According to SevenNet-l3i5 (machine-learned potential), CsBrF₂ in R3̄m, #166 (remark: doubtful: it relaxed to a cell whose proportions differ from the given one's by over 8%) has a polycrystalline shear modulus in the Voigt-Reuss-Hill approximation of 1.73 GPa, a Young's modulus (Voigt–Reuss–Hill average) of 4.81 GPa, an elastic stiffness constant C11 of 14.20 GPa, an elastic stiffness constant C12 of 8.29 GPa, an elastic stiffness constant C13 of 5.19 GPa and an elastic stiffness constant C33 of 7.48 GPa. At the PET-OMat-S (machine-learned potential) level, NbNi2Al in P4/mmm shows a polycrystalline shear modulus in the Voigt-Reuss-Hill approximation of 81.23 GPa, a Young's modulus (Voigt–Reuss–Hill average) of 210.7 GPa, an elastic stiffness constant C11 of 251.3 GPa, an elastic stiffness constant C12 of 133.5 GPa, an elastic stiffness constant C13 of 136.5 GPa and an elastic stiffness constant C33 of 240.9 GPa. At the PET-OMat-S (machine-learned potential) level, the zirconium tin molybdenum oxide ZrSnMoO₆ in Cm, #8 (remark: doubtful: it relaxed to a cell whose proportions differ from the given one's by over 8%) shows a polycrystalline shear modulus in the Voigt-Reuss-Hill approximation of 41.51 GPa, a Young's modulus (Voigt–Reuss–Hill average) of 111.5 GPa, a Poisson's ratio (Voigt–Reuss–Hill average) of 0.343, a speed of sound (longitudinal, polycrystalline) of 5.330 km s⁻¹, a polycrystalline transverse sound velocity of 2.603 km s⁻¹ and a Debye temperature ΘD from the average sound velocity of 379.2 K. According to PBEsol, Mn₂Hg₅Ga intermetallic in Pbam, #55 (remark: not the ground state) has a polycrystalline shear modulus in the Voigt-Reuss-Hill approximation of 14.09 GPa, a Young's modulus (Voigt–Reuss–Hill average) of 39.24 GPa, a Poisson's ratio (Voigt–Reuss–Hill average) of 0.392, a speed of sound (longitudinal, polycrystalline) of 2.518 km s⁻¹, a polycrystalline transverse sound velocity of 1.060 km s⁻¹ and a Debye temperature ΘD from the average sound velocity of 132.4 K. At the r2SCAN level, PtAgO2 in P2/m shows a polycrystalline shear modulus in the Voigt-Reuss-Hill approximation of 36.11 GPa, a Young's modulus (Voigt–Reuss–Hill average) of 99.80 GPa, a Poisson's ratio (Voigt–Reuss–Hill average) of 0.382, a speed of sound (longitudinal, polycrystalline) of 4.308 km s⁻¹ and a polycrystalline transverse sound velocity of 1.882 km s⁻¹. According to SevenNet-l3i5 (machine-learned potential), Mg₂CoAl intermetallic in P6₃/mmc, #194 has a polycrystalline shear modulus in the Voigt-Reuss-Hill approximation of 26.70 GPa, a Young's modulus (Voigt–Reuss–Hill average) of 72.09 GPa, an elastic stiffness constant C11 of 121.6 GPa, an elastic stiffness constant C12 of 80.06 GPa, an elastic stiffness constant C13 of 54.56 GPa and an elastic stiffness constant C33 of 107.5 GPa. According to PET-OMat-S (machine-learned potential), Rh3Ni3Ag2Al8 in P4/mmm has a polycrystalline shear modulus in the Voigt-Reuss-Hill approximation of 55.99 GPa, a Young's modulus (Voigt–Reuss–Hill average) of 149.2 GPa, an elastic stiffness constant C11 of 249.4 GPa, an elastic stiffness constant C12 of 67.18 GPa, an elastic stiffness constant C13 of 134.0 GPa and an elastic stiffness constant C33 of 168.7 GPa. According to EAM (force field), Fe3Co2Pt4Ni3 in P2/m has a polycrystalline shear modulus in the Voigt-Reuss-Hill approximation of 50.89 GPa, a Young's modulus (Voigt–Reuss–Hill average) of 140.3 GPa, a Poisson's ratio (Voigt–Reuss–Hill average) of 0.378, a speed of sound (longitudinal, polycrystalline) of 4.271 km s⁻¹, a polycrystalline transverse sound velocity of 1.890 km s⁻¹ and a Debye temperature ΘD from the average sound velocity of 276.9 K. According to GFN1-xTB (tight binding), Cu8Ga in I4/mmm has a polycrystalline shear modulus in the Voigt-Reuss-Hill approximation of 8.57 GPa, a Young's modulus (Voigt–Reuss–Hill average) of 24.54 GPa, an elastic stiffness constant C11 of 66.16 GPa, an elastic stiffness constant C12 of 53.83 GPa, an elastic stiffness constant C13 of 58.84 GPa and an elastic stiffness constant C33 of 69.46 GPa. At the PET-OMat-S (machine-learned potential) level, Cr₂Au₃Cu intermetallic in P4/mmm, #123 (remark: not the ground state) shows a polycrystalline shear modulus in the Voigt-Reuss-Hill approximation of 25.76 GPa, a Young's modulus (Voigt–Reuss–Hill average) of 71.95 GPa, an elastic stiffness constant C11 of 119.9 GPa, an elastic stiffness constant C12 of 113.7 GPa, an elastic stiffness constant C13 of 111.3 GPa and an elastic stiffness constant C33 of 133.9 GPa. According to PET-OMat-S (machine-learned potential), TiAl5TaCr2 in Cm has a polycrystalline shear modulus in the Voigt-Reuss-Hill approximation of 59.57 GPa, a Young's modulus (Voigt–Reuss–Hill average) of 155.5 GPa, a Poisson's ratio (Voigt–Reuss–Hill average) of 0.305, a speed of sound (longitudinal, polycrystalline) of 6.056 km s⁻¹, a polycrystalline transverse sound velocity of 3.205 km s⁻¹ and a Debye temperature ΘD from the average sound velocity of 433.6 K. At the SevenNet-l3i5+D3(BJ) (machine-learned potential) level, InAl₅SbAs₅ in Pmm2, #25 shows a polycrystalline shear modulus in the Voigt-Reuss-Hill approximation of 25.98 GPa, a Young's modulus (Voigt–Reuss–Hill average) of 68.84 GPa, a Poisson's ratio (Voigt–Reuss–Hill average) of 0.325, a HV (empirical estimate) of 3.923 GPa, a speed of sound (longitudinal, polycrystalline) of 4.899 km s⁻¹ and a polycrystalline transverse sound velocity of 2.495 km s⁻¹.